Calculated properties

According to r2SCAN, a Ti atom (bonded to 2 C at 2.08 Å and 3 Al at 2.82 to 3.12 Å; 2.2 Å into the electrode from the electrode's outer plane) in a stack of Ti3AlC(001)/a-HfO2/Ti3AlC(001) stack (remark: one small model of the interface; the stack's own moments are left out) has a Bader charge on Ti in the ground state of 1.17 e. According to r2SCAN, an O atom (bonded to 1 In and 2 Ga; 3.28 Å from the defect) at interstitial H (charge -1; as H on metal; nearest metals Ga at 1.6 Å, Ga at 2.4 Å, Zn at 2.4 Å, Ga at 2.8 Å and Zn at 2.9 Å) in amorphous 1:3:2 indium-gallium-zinc oxide (remark: such values missed their lab check; a learned potential made the glass; usually not the lowest form at this charge; includes a lasting rearrangement of the glass) has a ¹⁷O quadrupole coupling C_Q (eQV_zz/h) of -5.00 MHz and an electric-field-gradient (EFG) asymmetry η of 0.55. At the r2SCAN+rVV10 level, the reaction O-H* + Ru(PhEt)(Et-chd) → O-Ru(Et-chd)(PhEt·H)* (Ru(PhEt)(Et-chd) = (1-ethyl-1,4-cyclohexadiene)(ethylbenzene)ruthenium) on methylated a-SiO2 slab modeling SiOCH, bearing 2.8 Si-CH3 groups and 1.4 OH groups per nm² (slab cell with a surface area of 1.45 nm²) (remark: this method missed its lab check on barriers; a lower path may exist; one patch of a glass that a learned potential made; the slab may have a lower form) shows an activation barrier from the adsorbed state of 1.38 eV and a transition-state energy referenced to the reactants at infinite separation of 0.47 eV. At the RPBE//rev-vdW-DF2 level, AlCl2F(a) → AlCl2(a) + F(a) on the Al-terminated (110) face of Al3Ti shows an energy barrier for the surface reaction from the adsorbed initial state of 0.55 eV and an ETS − E(gas-phase reactant) of -0.82 eV. According to PBEsol, Ni at the Σ5 (310)[001] symmetric tilt grain boundary in fcc Ag (one solute atom per 1.07 nm²) (remark: only its sign in r2SCAN was checked against measurements) has a free-surface minus interface segregation energy per solute atom (Rice-Wang, negative = embrittling), with the solute at its as-cleaved surface site of 0.74 eV. According to transition-state theory on CCSD(T)//PBE0-D3(BJ), the gas-phase reaction Cd(OEt)2 → CdH(OEt) + MeCHO (remark: not checked against measurements) has a log10[k∞(200 °C)/s⁻¹] of -2.7, a log10[k∞(300 °C)/s⁻¹] of 0.1 and a log10[k∞(400 °C)/s⁻¹] of 2.1. At the ωB97M-V//ωB97X-D3(BJ) level, gaseous PtMe(cod)⁻ (rearranged, anion of: (1,5-cyclooctadiene)(methyl)platinum) shows a GS spin multiplicity of 1. According to ωB97M-V//r2SCAN+rVV10, HBr on Si(100)-(2×1) where every dimer carries one NH2 on one atom and one H on the other, the NH2 always on the same side of the row (coverage 0.85 × 10¹⁴ cm⁻², molecular state) (remark: not checked against measurements; at best metastable, as a reacted form is lower in r2SCAN+rVV10) has an adsorption energy E_ads (negative = exothermic) of -0.23 eV. At the r2SCAN level, GaN (wurtzite), Y content 16.7% of cation sites ((0001) film, +3% epitaxial strain, one Ga40Y8N48 SQS supercell) (remark: not checked against measurements) shows an a of 3.391 Å and a c-axis lattice parameter of 5.137 Å. According to ωB97M-V/SMD//B3LYP-D4, Ga–N bond scission in GaCl2(H2O)-NH2, a molecular model of GaN, via acidic hydrolysis with H3O⁺ in water (with 3 extra water molecules treated explicitly, 1 mol L⁻¹ etchant, via hydrolysis) (remark: this method missed its lab check; the metal has fewer neighbors than in many solids, so may react far more easily than its film; the metal may hold too few waters; ωB97M-V's barriers on metals are below measured ones) has a maximum Gibbs energy rise from the reactants or any minimum to a later transition state at 25 °C of 57.4 kJ/mol and a log10 of the per-bond transition state theory rate in s⁻¹ at 25 °C in 1 M etchant of 2.7. According to HSE06 on r2SCAN geometries, an H atom (neighbours Zn at 1.77 Å (which has 4 O), In at 1.88 Å (5 O); nearest O at 2.40 and 2.66 Å) at interstitial H (charge -1; as H on metal; nearest metals Zn at 1.8 Å, In at 1.9 Å, Zn at 2.5 Å, In at 2.7 Å and Ga at 3.3 Å) in amorphous 3:1:2 indium-gallium-zinc oxide (remark: such values missed their lab check, which had only other elements; a learned potential made the glass; usually not the lowest form at this charge; includes a lasting rearrangement of the glass) has a quadrupolar coupling C_Q(²H) of 0.060 MHz and an electric-field-gradient (EFG) asymmetry η of 0.26. At the B2GP-PLYP-D3(BJ)//ωB97X-D3(BJ) level, gas-phase C2HF5 fragmenting into C2F5 and atomic hydrogen (parent molecule: pentafluoroethane) (remark: not checked against measurements) shows a ΔE_diss(0 K) of 4.29 eV. According to HSE06 on r2SCAN geometries, an O atom (bonded to 1 In, 1 Ga and 2 Zn at 1.88 to 2.15 Å) in amorphous 2:3:1 indium-gallium-zinc oxide (defect-free quenched configuration #1) (remark: such values missed their lab check; a learned potential made the glass) has a ¹⁷O quadrupole coupling C_Q (eQV_zz/h) of 3.25 MHz. At the r2SCAN level, 4H-SiC (P63mc) with Ge on 1.56% of the Si sites (7.6×10²⁰ cm⁻³) (periodic array of neutral dopants, site beside 4 C (hexagonal), at the undoped r2SCAN lattice, site symmetry 3m) (remark: not checked against measurements; another form is close in energy, and other methods may prefer it) shows a relative change in lattice parameter c on relaxing the cell of 0.077 %, a strain ⊥ c expected on cell optimisation of 0.077 %, a linear lattice strain per unit dopant concentration of 1.02 Å^3 and a calculated ΔEg from dopant-induced strain only of 0.000 eV. According to PBE0-D3(BJ) on r2SCAN+rVV10 geometries, one HCl molecule in amorphous Si4O5N2 (at one cell's lowest site, centred 3.09 Å from the nearest atom of the undisturbed glass, closest contact H to O 1.89 Å) (remark: not checked against measurements; a learned potential made the glass; for the intact gas, which may also react with the glass) has a solution energy E_sol (gas-phase reference, negative = bound) of -0.47 eV. At the r2SCAN-D4//ωB97X-D3(BJ) level, the gas-phase reaction MoCl5 + Si(NH2)4 → Mo(NH2)Cl4 + SiCl(NH2)3 (second reactant: a molecular model of an amino group; surface modeled: silicon nitride) (remark: not checked against measurements; a lower saddle may exist) shows an activation enthalpy at 298 K relative to the separated reactants on the doublet surface of 1.0 kJ/mol. At the scalar-relativistic r2SCAN level, an isolated Ar⁰–Br⁰ atom pair (lowest-energy state found, ratio of the interatomic potential to the unscreened nuclear repulsion) (remark: not checked against measurements) shows a screening function φ(3 Å) of 3.96e-07. At the ωB97X-D3(BJ) level, gaseous GaMe(iBu)⁺ (singlet, cation of: isobutyl(methyl)gallium) shows a vibrational zero-point energy of 4.305 eV. According to RPBE, titanium at the coincidence-lattice interface between Ru(0001) and the Ta-terminated (0001) face of WC-type TaN (one solute atom per 1.01 nm², with TaN strained 2.2% and 2.2% to fit a 16:13 surface-cell match at 13.9° rotation) (remark: the same calculation in r2SCAN missed its lab check; an idealized interface, with no sites tried inside the TaN; the conductor would break within itself first) has a Δ(2γ_int) per solute atom in the Rice-Wang model, solute on the TaN fracture surface (negative = embrittling) of 0.95 eV. At the r2SCAN+rVV10 level, a surface N atom (bonded to 2 Si, and to Si of the adsorbate; 0.1 Å below the adsorbate-free surface's top heavy atom) beside reacted SiMe3Cl (split into C3H8Si (on N and Si), H (on N) and Cl (on Si)) on bare β-Si3N4(0001) (coverage 0.67 per nm²) (remark: the surface is metastable, as it has a lower form; other products may be lower) shows a shortest N-Si bond distance of 1.72 Å, a length of the longest nitrogen–silicon bond of 1.76 Å and a r(N_surf–Si_ads) of 1.80 Å. According to r2SCAN, a Zn atom (bonded to 5 O; 3.34 Å from the defect) at interstitial H (charge -1; as H on metal; nearest metals Zn at 1.8 Å, In at 1.9 Å, Zn at 2.7 Å, Ga at 2.7 Å and In at 2.8 Å) in amorphous InGaZnO4 of low density (5.24 g/cm³) (remark: such values missed their lab check; a learned potential made the glass; usually not the lowest form at this charge; includes a lasting rearrangement of the glass) has a ⁶⁷Zn quadrupolar coupling constant C_Q of 17.9 MHz and an electric-field-gradient (EFG) asymmetry η of 0.15. According to r2SCAN+rVV10, a rearranged form of hydroxylated hexagonal La2O3(0001), with OH, after adsorbing 5.0 HF per nm² (1.20 nm² cell) (remark: a rebuilt layer, which a real surface needn't reach) has a vacuum-level shift ΔE_vac from the unmodified surface, with the slab-interior potential as reference of 0.72 eV. According to LAK on r2SCAN geometries, a Zn atom (bonded to 4 O at 1.90 to 2.22 Å) in amorphous Ga-Zn oxide (Ga:Zn = 1:1) (defect-free, quenched sample 2) (remark: such values missed their lab check; a learned potential made the glass; the sign means little, as η is near 1) has a ⁶⁷Zn quadrupolar coupling constant C_Q of 29.2 MHz. According to r2SCAN+rVV10, a single adatom of Mo on Cu(111) with one quarter of its top-layer sites taken by Pb (remark: this method missed its lab check on metal adatoms; functionals disagree on its spin; the added element's arrangement is assumed; one such structure, met by chance) has an adsorption energy referenced to the free atom, for the incorporated or reconstructed state of -3.340 eV. According to LDA, a 5-layer stack of BN in Ab Bc Ab Bc Ca stacking (site order: bottom to top, uppercase = anion) (remark: not checked against measurements; the LDA lacks long-range dispersion) has an interlayer adhesion energy per interface of 10.29 meV/Å^2. According to PBEsol on r2SCAN geometries, H interstitial at the (111) ISF in Rh (rhodium metal) in Fm-3m (remark: not checked against measurements) has a segregation energy for the most stable site in the planar fault, with negative values meaning binding of 0.030 eV. According to PBEsol ΔSCF on r2SCAN+rVV10 geometries, a surface Ru atom (bonded to 6 Al and 4 Ru, and to I of the adsorbate; 0.1 Å above the adsorbate-free surface's top heavy atom; one of 2 alike) beside intact adsorbed SiH2I2 on bare (110) face of RuAl (surface coverage 1.00 nm⁻²) (remark: its lab check passed, but had no case like this; at best metastable, as a reacted form is lower) has a binding energy offset of the ruthenium 3d5/2 photoemission peak from the substrate's own peak of 0.11 eV. According to r2SCAN on HSE06 geometries, an arsenic vacancy defect (VAs) in zinc-blende gallium arsenide (charge 0, spin 1/2, about Cs symmetry, nucleus: As with 4 Ga at 2.44 to 2.48 Å, 2.48 Å from the atom with the most spin, mean of 2 alike) (remark: this charge is never the stable one) has a spin density integrated over the atom's Voronoi cell of 0.059 electrons. According to transition-state theory on r2SCAN+rVV10, the reaction C6H6 → C6H5* + H* (by C-H scission, with the H going to the surface's N) on bare (100) face of TiN (A = 1.16 nm², P = 10 Pa) (remark: this method missed its lab check on sticking probabilities; its electronic state is in doubt; with estimated vibrations) has a base-10 logarithm of the Arrhenius A factor for reaction from the adsorbed precursor state in s⁻¹ at 250 °C of 13.0 and a base-10 logarithm of the unimolecular rate constant from the adsorbed state in s⁻¹ at 250 °C of -0.5. According to B2GP-PLYP-D3(BJ)//ωB97X-D3(BJ), the gas-phase dissociation thiophene → C4H3S (SMILES [c]1ccsc1) + H (remark: not checked against measurements) has a ΔE_diss(0 K) of 4.90 eV. According to CCSD(T)//ωB97X-D3(BJ), the formation of the SiOBr⁺/F⁻ ion pair in electron collisions with free SiOFBr molecules (remark: not checked against measurements) has a thermodynamic energy threshold E_thr at 0 K of 11.76 eV. According to HSE06 at r2SCAN's lattice, a hydrogen–indium defect pair (H_{i}–In_{Ga}) in β-gallium(III) oxide (net charge +1, gallium site of coordination number 6, defect symmetry C1) has a defect bond length d_H-O from a single-k-point calculation in the 80-site supercell of 0.989 Å and a hydrogen–oxygen contact distance to the closest acceptor in front of the defect's H (supercell of 80 sites, single-k-point sampling) of 1.764 Å.